Calculated properties

We ran a mean-field microkinetic model on r²SCAN+rVV10//rev-vdW-DF2 (worse than guessing on published processes) on thermal ALD of Ir on Ir(111) using IrCl3 and H2 (doses: 10 Pa for 2 s then 100 Pa for 10 s, with 5 s purges) (remark: this model missed its lab check; unlimited, CVD-like growth from an endless supply of gas) and found that its net Ir gain per ALD cycle at a substrate temperature of 300 °C is 4.3 atoms/nm² and its net Ir gain per ALD cycle at a substrate temperature of 400 °C is 93 atoms/nm².
When thermal ALD of IrSi on Si-terminated IrSi(011) (b < a < c setting) using IrH(PF3)4 followed by SiH4 (doses: 10 Pa for 2 s then 100 Pa for 10 s, with 5 s purges) is calculated with a mean-field microkinetic model on optB88-vdW//rev-vdW-DF2 (worse than guessing on published processes) (remark: this model missed its lab check; growth from the precursor alone may be false; saturation is unsure, as dense layers rebuild the surface; no growth of IrSi, with solid SiP favoured; that may be false, as this functional puts deposition too far uphill), the net Ir gain per ALD cycle at a substrate temperature of 100 °C is 0.00 atoms/nm², the net Si gain per ALD cycle at a substrate temperature of 100 °C is 0.00 atoms/nm², the net Ir gain per ALD cycle at a substrate temperature of 200 °C is 0.00 atoms/nm², the net Si gain per ALD cycle at a substrate temperature of 200 °C is 0.00 atoms/nm², the net Ir gain per ALD cycle at a substrate temperature of 400 °C is 0.0065 atoms/nm² and the net Si gain per ALD cycle at a substrate temperature of 400 °C is 0.011 atoms/nm².